Simulation summary

- K2CO3 (No. 194): DFT-r2SCAN magnetization M 0.00 μB/atom
- raspite (PbWO4) (No. 14): DFT-r2SCAN magnetization M 0.00 μB/atom